formula; space group; functional; result
Mg4AgAu15; P4/mmm, no. 123; r²SCAN; resistivity times mean free path along worst axis 11.0 ×10⁻¹⁶ Ω m²
Sc2CoSi2; Pbam, no. 55; r²SCAN; resistivity times mean free path along worst axis 49.3 ×10⁻¹⁶ Ω m²
Ru2InP; Pmmn, no. 59; r²SCAN; resistivity times mean free path along worst axis 27.7 ×10⁻¹⁶ Ω m²
Ba5YSe6; C2/m; r²SCAN+rVV10; resistivity times mean free path along worst axis 61.0 ×10⁻¹⁶ Ω m²
Ca2CoSn2; C2/m, no. 12; r²SCAN; resistivity times mean free path along worst axis 46.2 ×10⁻¹⁶ Ω m²
Cr6Rh5Ir; Immm, no. 71; r²SCAN; resistivity times mean free path along worst axis 9.17 ×10⁻¹⁶ Ω m²
LaYPd4Ga2; Pmc21, no. 26; r²SCAN; resistivity times mean free path along worst axis 36.4 ×10⁻¹⁶ Ω m²
Ag6Au3Sn; P21/m, no. 11; r²SCAN; resistivity times mean free path along worst axis 16.7 ×10⁻¹⁶ Ω m²
V6CoIr5; C2/m; r²SCAN; "resistivity times mean free path along worst axis 42.5 ×10⁻¹⁶ Ω m²; spin polarisation of current 0.0 %"
Rb3Au7; Cmmm, no. 65; r²SCAN; resistivity times mean free path along worst axis 65.4 ×10⁻¹⁶ Ω m²
Ba2Bi3; Pnna, no. 52; r²SCAN+rVV10; resistivity times mean free path along worst axis 172 ×10⁻¹⁶ Ω m²
YNiGe3; Cmmm, no. 65; r²SCAN; resistivity times mean free path along worst axis 53.0 ×10⁻¹⁶ Ω m²